Simulation summary

Crystal  Symmetry  Case  Theory  Result
WMoCo6  P-6m2  at 10 GPa  r2SCAN  average DOS within approximately ±0.2 eV of the Fermi level 0.632 states/eV per atom; spin polarisation near the Fermi level 14.92 %; highest spin magnetic moment among all atomic sites 0.624 μB
Sr2HfRuO6  No. 87  +2% biaxial strain in the (100) plane  PBEsol  average DOS within approximately ±0.2 eV of the Fermi level 0.275 states/eV per atom; spin polarisation near the Fermi level -94.49 %; highest spin magnetic moment among all atomic sites 1.384 μB; strain energy 9.582 meV per atom; mean in-plane stress (negative in compression) 6.125 GPa
LiAg2Cd  No. 225  on the lattice of ScAg2Cd  RPBE  average DOS within approximately ±0.2 eV of the Fermi level 0.353 states/eV per atom; mean magnitude of the group velocity on the Fermi surface 10.56 10⁵ m/s
nickel ditelluride  No. 164  on the lattice of PdTe2  PBEsol  average DOS within approximately ±0.2 eV of the Fermi level 0.544 states/eV per atom; mean magnitude of the group velocity on the Fermi surface 5.255 10⁵ m/s; free-carrier plasma energy in the c direction 4.446 eV; bulk resistivity × MFP, c direction 15.79 10⁻¹⁶ Ω m²